Calculated properties

fluorinated α-Al₂O₃(0001), θ(F) = 10.2 nm⁻², ligand transfer F* + TiCl4 → Cl* + TiFCl3, which hands Cl to a top Al atom (originally bonded to 2 O and 2 F), 1.37 nm² cell | r2SCAN+rVV10 (remark: the starting site has a lower form) | Bader charge on the reacting Al atom in the transition state: 2.57 e | Bader charge on the reacting F atom in the transition state: -0.79 e | Bader charge on the reacting Ti atom in the transition state: 2.11 e | Bader charge on the reacting Cl atom in the transition state: -0.80 e
SiO₂/Si₀.₇₅Ge₀.₂₅(001) stack with the Si₀.₇₅Ge₀.₂₅ coherently strained to silicon, Si atom (bonded to 1 H at 1.51 Å and 4 O at 1.71 to 1.74 Å; bonded to the added H; 3.2 Å into the amorphous SiO2 from the interface) at interstitial H (charge -1; 4.3 Å into the amorphous SiO2 from the interface) in a stack | r2SCAN ΔSCF on HSE06 geometries (remark: atoms' shifts narrowly missed their lab check; one small model of the interface; the alloy is an ordered stand-in; the frozen core made Si's shifts 12% too large in test molecules) | Si 2p core-level shift (CLS) referenced to the same atom in the defect-free cell: -2.08 eV
amorphous SiO₂ with 4.1 OH/nm², reaction O-[C5H13O2Si]* + Ru(EtCp)(dmpd) → O-Ru(EtCp)* + [C5H13O2Si]dmpd (Ru(EtCp)(dmpd) = (2,4-dimethylpentadienyl)(ethylcyclopentadienyl)ruthenium) at a full inhibitor layer of trimethoxy(propyl)silane (bound by Si(nPr)(OMe)3 + H* → SiC5H13O2* + CH4O; 2.8 per nm²), 1.45 nm² cell | ωB97M-V//r2SCAN+rVV10 (remark: not checked against measurements; a structure isn't fully relaxed; from a constrained structure, not a true saddle; one patch of a glass that a learned potential made; the slab has a lower form) | ETS relative to the separated reactants: 4.81 eV | ΔE‡ (from the adsorbed state): 5.56 eV
tetragonal dititanium nitride in No. 136, vacancy-mediated migration of Al, on Ti's site, paired with a vacancy of Ti | PBEsol on r2SCAN geometries (remark: the same calculation in r2SCAN missed its lab check) | activation energy of diffusion at a fixed vacancy concentration: 2.11 eV
tetragonal polymorph of ZrO₂ (P42/nmc), clamped to the polar phase's (111) plane at -3% biaxial strain, in its own lowest orientation | GGA-PBEsol (remark: the same calculation in r2SCAN+rVV10 missed its lab check; the tetragonal cell is distorted, and is tetragonal only on average) | energy above the polar Pca2_1 film: -40.7 meV per formula unit
amorphous form of InGaZnO₄, O atom (bonded to 2 In, 1 Ga and 1 Zn; 2.82 Å from the defect) at interstitial H (charge -1; as a hydroxyl; nearest metals Zn at 2.2 Å, Zn at 2.3 Å, Ga at 2.4 Å, In at 2.7 Å and In at 3.0 Å) | r²SCAN (remark: not checked against measurements; a learned potential made the glass; it may ionize in a larger cell; metals trap two of the electrons, and in HSE06 such forms are almost never as stable as charge +1; includes a lasting rearrangement of the glass; without the cell's charged background, about 0.2 eV higher per unit of positive charge; with the core hole its sign may differ) | initial-state oxygen 1s core-electron binding energy minus its mean value in the film without defects: 0.46 eV | O 1s BE shift (initial state only, same atom, defective minus pristine): 0.16 eV
amorphous indium gallium zinc oxide with an atomic ratio of In:Ga:Zn = 1:4:1, In atom (bonded to 5 O; 4.00 Å from the defect) at an O vacancy (charge 0; the missing O was bonded to 3 Ga; nearest metals Ga at 1.4 Å, Ga at 1.6 Å, Ga at 2.1 Å, Ga at 2.8 Å and Ga at 3.4 Å) | r²SCAN (remark: not checked against measurements; a learned potential made the glass; with the core hole its sign may differ) | initial-state indium 1s core-electron binding energy minus its mean value in the film without defects: 0.36 eV | In 1s BE shift (initial state only, same atom, defective minus pristine): 0.08 eV
monoclinic hafnium(IV) oxide, N dopant on an O site, on the O site with 3 Hf neighbours at a mean 2.08 Å, net spin 1 μB at charge +4 and 0 μB at charge +3, in a metastable form at charge +4 | HISS (remark: it has rearranged away from the named sites; one charge is never the lowest (negative U); such values missed their lab check) | ΔE_rel at q = +4, initial geometry q = +3: 1.50 eV | Huang-Rhys parameter for charge state +4, from the relaxed geometry of charge state +3: 37 | effective phonon energy ħΩ in charge state +4, along the +4/+3 configuration coordinate: 37 meV | ΔE_rel at q = +3, initial geometry q = +4: 1.49 eV | Huang-Rhys parameter for charge state +3, from the relaxed geometry of charge state +4: 38 | effective phonon energy ħΩ in charge state +3, along the +4/+3 configuration coordinate: 35 meV
bixbyite diindium trioxide, Mo dopant on an In site, in its lowest form at each charge | HSE (remark: not checked against measurements) | minimum dE_f/dε over defect orientations for biaxial tensile strain in the (001) plane, q = +3, EF at the VBM: -30 meV/% | largest (most positive) strain derivative of the formation energy among defect orientations, (001) biaxial tension, charge state +3, Fermi level at the valence band maximum: -5 meV/% | strain sensitivity of the defect formation energy under [110] uniaxial tensile stress, signed minimum over orientations (q = +3, Fermi level at VBM): -24 meV/% | upper limit over orientations of the formation energy vs. tensile strain slope, uniaxial stress along [110], charge +3, Fermi energy at the valence band edge: 3 meV/%
decomposition of surface-bound MoOCl₄ to surface-bound MoOCl₃ and Cl on Mo(110) with 10.7 coadsorbed NH per nm², 1.12 nm² cell | optB88-vdW//rev-vdW-DF2 (remark: the same calculation in rev-vdW-DF2 missed its lab check on clean surfaces' barriers; the layer rearranges into a higher form than its reference, and a lower one may exist; the clean surface's value is doubtful) | TS energy shift, covered minus clean surface, gas-referenced: 2.81 eV
an isolated pair of neutral Mg and K atoms, lowest electronic state found, relative to the separate atoms | scalar-relativistic PBE0 (remark: not checked against measurements) | potential energy of interaction with the atoms 2.6 Å apart: 0.981 eV | potential energy of interaction with the atoms 2.8 Å apart: 0.521 eV | potential energy of interaction with the atoms 3 Å apart: 0.219 eV | potential energy of interaction with the atoms 3.25 Å apart: -0.002 eV | potential energy of interaction with the atoms 3.5 Å apart: -0.111 eV
asymmetric 52.2° grain boundary (3 -4 0)/(2 -11 10) (Σ75) in fluorite CoSi2 | PBEsol + Landauer transport (remark: the same calculation in r2SCAN missed its lab check on pure metals' clean boundaries; a form of nearly equal energy has another resistance; may not be converged) | resistance-area product: 2.19 fΩ m² | 1 − T̄ for electrons incident from the (3 4̄ 0) grain (T̄ = mean transmission probability): 63.8 % | 1 − T̄ for electrons incident from the (2 1̄1 10) grain (T̄ = mean transmission probability): 64.0 % | Landauer conductance per unit cross-sectional area: 0.2916 ×10¹⁵ S/m²
the reaction AlH2F* → AlHF* + H* on Al/Co-terminated CoAl(110) | r2SCAN+rVV10//rev-vdW-DF2 (remark: this method puts whole depositions too far uphill; the slab's lower magnetic state isn't used) | reaction energy with each species adsorbed separately: -0.17 eV
reaction Ir(EtCp)(chd)(g) + 9/4 (CH3)3CNH2(g) → Ir(s) + 79/8 C2H4(g) + 9/4 HCN(g), chd: 1,3-cyclohexadiene | ωB97M(2) with measured sublimation enthalpies (remark: the same calculation in ωB97M-V missed its lab check) | reaction enthalpy ΔH at T = 298 K: 10.50 eV
Co ad-cluster of 4 atoms on Pt(111), lowest form found, unreacted with the surface | r2SCAN+rVV10 (remark: this method missed its lab check; the program warned about an electronic state) | average binding energy per atom of the supported cluster, free-atom reference (positive = bound): 4.35 eV | reaction energy for dissociation into adsorbed fragments of 2 and 2 atoms: 0.77 eV
O_i near the a-HfO₂/a-SiO₂ interface, 0.3 Å into the amorphous HfO2 from interface 2, bonded to 2 O at charge +2, bonded to 1 Hf + 1 Si at charge -2 | HSE (remark: one site in one model) | net magnetic moment (spin only) in charge state 0: 0.00 Bohr magnetons | length of the shortest bond formed by the O atom, with O, in the 0 charge state: 1.442 Å | IAO charge of the O atom, charge state 0: -0.44 e